Calculated properties

Q: What does WC give for RbTcF₆ (#225) (+3% biaxial strain parallel to (110), zero out-of-plane strain) (remark: doubtful: the average over energy may be far from the value at the Fermi level itself, and can even change the other way)?
A: The near-Fermi-level density of states (DOS, window half-width ≈ 0.2 eV) is 2.093 states/eV per atom.

Task: estimate the r2SCAN meta-GGA result for Pb4CGe3 (P-4m2) (+3% biaxial strain in the (001) plane).
Answer: near-Fermi-level density of states (DOS, window half-width ≈ 0.2 eV) 0.243 states/eV per atom, energy difference ΔE with respect to the unstrained lattice 9.882 meV per atom and half-trace of the in-plane stress tensor (compression negative) 1.809 GPa

Q: What does GGA-PBEsol give for AuAg (#187)?
A: The near-Fermi-level density of states (DOS, window half-width ≈ 0.2 eV) is 0.295 states/eV per atom, the mean Fermi speed is 12.43 10⁵ m/s, the Hill shear modulus is 34.37 GPa, the Young's modulus E in the Hill approximation is 95.55 GPa, the c11 is 195.1 GPa and the c12 is 136.6 GPa.

Task: estimate the r²SCAN-L result for ZrAgAl (P-6m2).
Answer: near-Fermi-level density of states (DOS, window half-width ≈ 0.2 eV) 0.652 states/eV per atom and mean Fermi speed 3.646 10⁵ m/s